Formula	Space group	Case	Functional	Remark	Result
HfO₄Zr	No. 7	carbon–silicon defect pair (CO–SiHf), polar orthorhombic phase, Hf and Zr in alternate (001) planes, charge +2, at a 4-fold site of O, C1 symmetry, local vibrational mode: the 2nd highest of 3, mainly a stretch of O-Si	DFT (r2SCAN)	may lie within the host's longitudinal optical band	fractional contribution to the kinetic energy of the mode from one oxygen atom located 1.69 Å from the defect silicon 0.42; mode kinetic energy fraction on the defect Si 0.23; mode kinetic energy fraction on the defect C 0.04; fractional contribution to the kinetic energy of the mode from one oxygen atom located 1.82 Å from the defect silicon 0.02
wurtzite GaN	-	manganese–silicon defect pair (MnGa–SiGa), charge +1, Cs symmetry, local vibrational mode: the 2nd highest of 8	DFT (r2SCAN)	may lie within the host's longitudinal optical band	fractional contribution to the mode's kinetic energy from the larger contributor of 2 nitrogen atoms 1.78 Å from the defect's silicon 0.32; mode kinetic energy fraction on the defect Si 0.25; fractional contribution to the mode's kinetic energy from the smaller contributor of 2 nitrogen atoms 1.78 Å from the defect's silicon 0.22; angle of the mode eigenvector to the crystallographic c axis at the defect's silicon atom 88 degrees
zinc-blende InP	No. 216	phosphorus–sulfur defect pair (PIn–SP), charge +1, C3v symmetry, local vibrational mode: the 6th highest of 6 found about its light atoms, 2-fold degenerate, in a phonon gap	DFT (r2SCAN)	further local modes may be missing	mode kinetic energy fraction on the defect P 0.13; mode kinetic energy fraction on the defect S 0.09; max. E_kin(atom)/E_kin(mode) among the 3 P atoms at 2.27 Å from the defect P 0.06; 2nd largest fractional contribution to the kinetic energy of the mode among the 3 phosphorus atoms 2.27 Å from the defect's phosphorus atom 0.05; highest single-atom kinetic energy fraction of the mode among 3 In neighbors at 2.52 Å from the defect S atom 0.05; kinetic energy distribution (KED) fraction for the 2nd most contributing of 3 In atoms located 2.52 Å from the defect S 0.05
tungstenite (S₂W)	No. 194	carbon–carbon defect pair (CS–CS), 2H polytype, at the measured lattice, charge 0, D3h symmetry, local vibrational mode: the 2nd highest of 5, shared by the defect's C and C	DFT (r2SCAN)	-	KE(C)/KE(mode) for one of the defect's two C atoms 0.48; fraction of the mode's kinetic energy on the other of the two defect C atoms 0.48; angle between the c axis and the displacement of one of the two C atoms in the defect 0 degrees
anatase TiO2	I41/amd	Mg on Ti's site next to interstitial H, charge -1, C1 but nearly Cs symmetry, local vibrational mode: the 2nd highest of 2, a bend or wag of H across its bond to O	DFT (r2SCAN)	-	mode kinetic energy fraction on the defect H 0.85; fractional contribution to the kinetic energy of the mode from one oxygen atom located 0.97 Å from the defect hydrogen 0.05; angle of the mode eigenvector to the crystallographic c axis at the defect's hydrogen atom 89 degrees
zinc-blende GaP	No. 216	vacancy–hydrogen defect pair (V_P–Hᵢ), charge 0, C2v symmetry, local vibrational mode: the 2nd highest of 3, a bend or wag of H across its bonds to Ga and Ga	DFT (r2SCAN)	the cell may be too small; may depend on the cell's size and k-points	mode kinetic energy fraction on the defect H 0.99; angle of the mode eigenvector to a ⟨100⟩ axis at the defect's hydrogen atom 1 degrees
alpha-quartz GeO₂	-	vacancy–hydrogen defect pair (V_O–Hᵢ), charge +1, C1 symmetry, local vibrational mode: the 4th highest of 4, mostly of atoms other than the defect's H, in a phonon gap	DFT (r2SCAN)	-	fractional contribution to the kinetic energy of the mode from one oxygen atom located 1.00 Å from the defect hydrogen 0.58; fractional contribution to the mode kinetic energy from an O atom in the neighbourhood of the defect 0.09; mode kinetic energy fraction on the defect H 0.04
bixbyite In₂O₃	No. 206	zirconium–oxygen defect pair (Zr_In–Oᵢ), charge -1, C1 symmetry, local vibrational mode: the 4th highest of 5, mostly of atoms other than the defect's O	DFT (r2SCAN)	may lie within the host's longitudinal optical band	mode kinetic energy fraction on O at 2.66 Å from the defect's O 0.04; mode kinetic energy fraction on O at 2.54 Å from the defect's O 0.04
2H-Se₂W	-	chlorine–vacancy defect pair (ClSe–VSe), 2H polytype, at the measured lattice, charge 0, C1 symmetry, local vibrational mode: the only one	DFT (r2SCAN)	may lie within the host's longitudinal optical band	mode kinetic energy fraction on the defect Cl 0.51; kinetic energy fraction of the mode localised on the largest contributor of the 3 W neighbours at 2.43 Å from the defect Cl 0.08; 2nd largest fractional contribution to the mode kinetic energy among the 3 W neighbours 2.43 Å away from the Cl of the defect 0.05; 3rd highest kinetic energy distribution (KED) fraction among the 3 tungsten atoms 2.43 Å from the defect's chlorine 0.04; angle of the mode eigenvector to the crystallographic c axis at the defect's chlorine atom 12 degrees
3C-SiC	F-43m	C on Si's site next to interstitial H, 3C polytype, charge +1, C3v symmetry, local vibrational mode: the 4th highest of 4, mostly of atoms other than the defect's H and C, in a phonon gap	DFT (r2SCAN)	-	fraction of the mode's kinetic energy on a C atom 1.09 Å from the defect's H atom 0.47; largest single-atom fractional contribution to the kinetic energy of the mode among 3 nearby silicon atoms 0.07; modal KE fraction (nearby Si, 2nd highest value of 3) 0.06; mode kinetic energy fraction on the 3rd-largest contributor of 3 nearby Si atoms 0.06; mode kinetic energy fraction on the defect C 0.05; mode kinetic energy fraction on the defect H 0.04
beta-Ga₂O₃	-	carbon–zinc defect pair (CO–ZnGa), charge 0, at a 3-fold site of O and a 4-fold site of Ga, C1 symmetry, local vibrational mode: the only one, mainly a stretch of O-C	DFT (r2SCAN)	may lie within the host's longitudinal optical band	mode kinetic energy fraction on the defect C 0.62; fractional contribution to the kinetic energy of the mode from one oxygen atom located 1.48 Å from the defect carbon 0.28
monoclinic O₂Zr	No. 14	germanium–oxygen defect pair (Ge_Zr–Oᵢ), charge +2, at a 3-fold site of O, C1 symmetry, local vibrational mode: the highest of 2, mainly a stretch of O-O	DFT (r2SCAN)	-	mode kinetic energy fraction on O at 1.47 Å from the defect's O 0.52; share of the mode's kinetic energy on the defect's O with the shorter distance to its nearest O 0.47
A-type La₂O₃	-	aluminum–zirconium defect pair (AlLa–ZrLa), charge -1, C1 symmetry, local vibrational mode: the 4th highest of 4 found about its light atoms, mainly a stretch of O-Al	DFT (r2SCAN)	-	fractional contribution to the kinetic energy of the mode from one oxygen atom located 1.82 Å from the defect aluminum 0.41; mode kinetic energy fraction on the defect Al 0.34; fractional contribution to the kinetic energy of the mode from one oxygen atom located 1.77 Å from the defect aluminum 0.03; fractional contribution to the kinetic energy of the mode from one oxygen atom located 1.79 Å from the defect aluminum 0.03; fractional contribution to the kinetic energy of the mode from one oxygen atom located 1.78 Å from the defect aluminum 0.02; angle of the mode eigenvector to the crystallographic c axis at the defect's aluminum atom 2 degrees
cubic O₃Y₂	No. 206	aluminum substitutional on yttrium (AlY), charge 0, C2 symmetry, local vibrational mode: the only one found about its light atoms, mostly of atoms other than the defect's Al	DFT (r2SCAN)	may lie within the host's longitudinal optical band	fractional contribution to the mode's kinetic energy from the larger contributor of 2 oxygen atoms 1.85 Å from the defect's aluminum 0.14; fractional contribution to the mode's kinetic energy from the smaller contributor of 2 oxygen atoms 1.85 Å from the defect's aluminum 0.13; fraction of the mode's kinetic energy on a nearby O atom (larger contribution of 2 such atoms) 0.12; fraction of the mode's kinetic energy on a nearby O atom (smaller contribution of 2 such atoms) 0.12; mode kinetic energy fraction on the defect Al 0.08
zinc-blende AlAs	F-43m	Be on Al's site next to Te on As's site, charge 0, C3v symmetry, local vibrational mode: the only one, 2-fold degenerate	DFT (r2SCAN)	-	mode kinetic energy fraction on the defect Be 0.91
zinc-blende AsGa	No. 216	boron–copper defect pair (BGa–CuGa), charge -1, Cs symmetry, local vibrational mode: the highest of 3	DFT (r2SCAN)	-	mode kinetic energy fraction on the defect B 0.94; fractional contribution to the kinetic energy of the mode from one arsenic atom located 2.15 Å from the defect boron 0.04; angle of the mode eigenvector to a ⟨110⟩ axis at the defect's boron atom 17 degrees